DFT results

Compound, Space group, Functional, Result
CuFeLaO₆, P1, r2SCAN+U, K/G 2.53; longitudinal speed of sound 4.80 km/s; transverse speed of sound 2.44 km/s; average sound velocity 2.74 km/s; Debye temperature 340 K; amorphous limit of the lattice thermal conductivity 0.94 W/m·K
IrNi₂Pt, P4/mmm, r2SCAN meta-GGA, mean atoms-in-molecules (AIM) basin volume for Ni 9.7 Å3; mean atoms-in-molecules (AIM) basin volume for Ir 15.6 Å3; mean atoms-in-molecules (AIM) basin volume for Pt 16.2 Å3
As₄PRh₁₀, R3̄m, r2SCAN meta-GGA, reflectance (λ = 450 nm) 40 %; reflectance (λ = 550 nm) 50 %; reflectance (λ = 633 nm) 49 %; reflectance (λ = 650 nm) 49 %
Cs₂O₉V₄, I4̄2d, r2SCAN+U, dNN(V–O) 1.63 Å; dNN(Cs–O) 3.18 Å
C₂SbSc₄Zn, P6̄m2, r2SCAN meta-GGA, bare intraband plasma frequency ħω_p 3.76 eV; lowest unscreened intraband plasma energy over electric-field directions 0.80 eV; first (lowest) plasmon energy 13.32 eV; opaque-surface solar absorptance α_sol 46 %; T_lum (film thickness 10 nm) 34 %; bandwidth of hyperbolic dispersion 0.00 eV
Ca₃MnNiO₆, R3̄c, GW (G0W0@r2SCAN), calculated direct gap Eg^dir 3.84 eV; calculated band gap with SOC 3.61 eV; VBM splitting between the two spin channels 0.46 eV; magnitude of the conduction-band-edge exchange splitting 0.13 eV; renormalisation factor Z at the valence-band maximum 0.69; Z factor at the conduction band edge 0.71
Hf2CuGa3, R-3m, r2SCAN meta-GGA, density of states at the Fermi level with spin-orbit coupling 0.52 per eV per atom
MgNi₃, R3̄m, r2SCAN meta-GGA, ΔHf -0.08 eV/atom